Calculated properties

monoclinic KLiMgO2 (No. 12), Cd_Li defect, 1 out of 6; HSE06; computed widest gap near the Fermi level 3.595 eV; computed gap between filled and empty levels 0.000 eV
(001) monoclinic Ag8In2Mg surface (No. 12), 12.6 Å thick film; r2SCAN; mean distance to the nearest neighbour 2.859 Å; distance between the film's outermost nuclei 11.71 Å; shortest distance between two atoms 2.752 Å
tetragonal B4CeNi (No. 139); HSE06; density of states within about 0.4 eV of the Fermi level 0.422 states/eV per atom
trigonal PbS3Sn2 (No. 164), Sb_Pb defect, 1 out of 4; WC (remark: doubtful: it includes the strain energy of another functional's geometry); substitution energy 1.31 eV